{"compound": "an isolated pair of neutral Zn and Cs atoms", "system": "lowest electronic state found, relative to the separate atoms", "method": "scalar-relativistic LDA", "remark": "not checked against measurements", "interaction energy ΔE_int at 3.5 Å [eV]": -0.157, "interaction energy ΔE_int at 3.75 Å [eV]": -0.190}
{"compound": "an isolated pair of neutral Pd and Hf atoms", "system": "lowest electronic state found, relative to the separate atoms", "method": "scalar-relativistic LDA", "remark": "not checked against measurements", "interaction energy ΔE_int at 0.8 Å [eV]": 632.0, "interaction energy ΔE_int at 0.9 Å [eV]": 370.2, "interaction energy ΔE_int at 1 Å [eV]": 220.9}
{"compound": "an isolated pair of neutral Mg and Pb atoms", "system": "lowest electronic state found, relative to the separate atoms", "method": "scalar-relativistic ωB97M-V", "remark": "not checked against measurements; lacks spin-orbit coupling, which matters here", "interaction energy ΔE_int at 1.6 Å [eV]": 12.67, "interaction energy ΔE_int at 1.8 Å [eV]": 6.006, "interaction energy ΔE_int at 2 Å [eV]": 2.540, "interaction energy ΔE_int at 2.2 Å [eV]": 0.745, "interaction energy ΔE_int at 2.4 Å [eV]": -0.133, "interaction energy ΔE_int at 2.6 Å [eV]": -0.510}
{"compound": "neutral H atom interacting with a neutral He atom in vacuum", "system": "lowest electronic state found, relative to the separate atoms", "method": "scalar-relativistic Hartree-Fock", "remark": "not checked against measurements", "interaction energy ΔE_int at 2 Å [eV]": 0.113, "interaction energy ΔE_int at 2.2 Å [eV]": 0.059}
{"compound": "neutral Si atom interacting with a neutral La atom in vacuum", "system": "lowest electronic state found, relative to the separate atoms", "method": "scalar-relativistic LDA", "remark": "not checked against measurements", "interaction energy ΔE_int at 0.6 Å [eV]": 813.7, "interaction energy ΔE_int at 0.7 Å [eV]": 487.0, "interaction energy ΔE_int at 0.8 Å [eV]": 305.9, "interaction energy ΔE_int at 0.9 Å [eV]": 204.4, "interaction energy ΔE_int at 1 Å [eV]": 142.7, "interaction energy ΔE_int at 1.1 Å [eV]": 98.75}
{"compound": "neutral In atom interacting with a neutral Au atom in vacuum", "system": "lowest electronic state found, relative to the separate atoms", "method": "scalar-relativistic LDA", "remark": "not checked against measurements", "interaction energy ΔE_int at 0.9 Å [eV]": 492.4, "interaction energy ΔE_int at 1 Å [eV]": 312.4, "interaction energy ΔE_int at 1.1 Å [eV]": 201.0, "interaction energy ΔE_int at 1.2 Å [eV]": 130.4, "interaction energy ΔE_int at 1.3 Å [eV]": 84.93, "interaction energy ΔE_int at 1.4 Å [eV]": 54.32}
{"compound": "an isolated pair of neutral Au and Hg atoms", "system": "lowest electronic state found, relative to the separate atoms", "method": "scalar-relativistic ωB97M-V", "remark": "not checked against measurements", "interaction energy ΔE_int at 1 Å [eV]": 379.8, "interaction energy ΔE_int at 1.1 Å [eV]": 245.5, "interaction energy ΔE_int at 1.2 Å [eV]": 160.6, "interaction energy ΔE_int at 1.3 Å [eV]": 105.5, "interaction energy ΔE_int at 1.4 Å [eV]": 69.76, "interaction energy ΔE_int at 1.5 Å [eV]": 45.93}
{"compound": "neutral V atom interacting with a neutral Nb atom in vacuum", "system": "lowest electronic state found, relative to the separate atoms", "method": "scalar-relativistic MP2", "remark": "not checked against measurements; less sure, as one determinant describes the pair poorly; far from CCSD(T), as second order isn't enough", "interaction energy ΔE_int at 1.8 Å [eV]": -8.262}
{"compound": "an isolated pair of neutral Be and Kr atoms", "system": "lowest electronic state found, relative to the separate atoms", "method": "scalar-relativistic Hartree-Fock", "remark": "not checked against measurements", "interaction energy ΔE_int at 0.35 Å [eV]": 905.3, "interaction energy ΔE_int at 0.4 Å [eV]": 658.5, "interaction energy ΔE_int at 0.45 Å [eV]": 482.9, "interaction energy ΔE_int at 0.5 Å [eV]": 360.2, "interaction energy ΔE_int at 0.6 Å [eV]": 213.1, "interaction energy ΔE_int at 0.7 Å [eV]": 136.2}
{"compound": "neutral Cu atom interacting with a neutral Kr atom in vacuum", "system": "lowest electronic state found, relative to the separate atoms", "method": "scalar-relativistic r2SCAN", "remark": "not checked against measurements", "interaction energy ΔE_int at 1.2 Å [eV]": 43.93, "interaction energy ΔE_int at 1.3 Å [eV]": 28.18, "interaction energy ΔE_int at 1.4 Å [eV]": 18.01, "interaction energy ΔE_int at 1.5 Å [eV]": 11.42, "interaction energy ΔE_int at 1.6 Å [eV]": 7.175, "interaction energy ΔE_int at 1.8 Å [eV]": 2.745}
{"compound": "neutral Zr atom interacting with a neutral La atom in vacuum", "system": "lowest electronic state found, relative to the separate atoms", "method": "scalar-relativistic ωB97M-V", "remark": "not checked against measurements", "interaction energy ΔE_int at 0.35 Å [eV]": 8559.9, "interaction energy ΔE_int at 0.4 Å [eV]": 5878.0, "interaction energy ΔE_int at 0.45 Å [eV]": 4220.9, "interaction energy ΔE_int at 0.5 Å [eV]": 3128.1, "interaction energy ΔE_int at 0.6 Å [eV]": 1786.7, "interaction energy ΔE_int at 0.7 Å [eV]": 1036.1}
{"compound": "neutral P atom interacting with a neutral Sn atom in vacuum", "system": "lowest electronic state found, relative to the separate atoms", "method": "scalar-relativistic ωB97M-V", "remark": "not checked against measurements", "interaction energy ΔE_int at 0.25 Å [eV]": 8003.5, "interaction energy ΔE_int at 0.3 Å [eV]": 5339.3, "interaction energy ΔE_int at 0.35 Å [eV]": 3696.5, "interaction energy ΔE_int at 0.4 Å [eV]": 2597.4, "interaction energy ΔE_int at 0.45 Å [eV]": 1874.6, "interaction energy ΔE_int at 0.5 Å [eV]": 1388.7}